1. Hf$_2$Si (I4/mcm, tetragonal), (100) surface plane, terminated by Hf over Si: r2SCAN meta-GGA isotropic part of the surface stress tensor (positive for tension) 0.8 N/m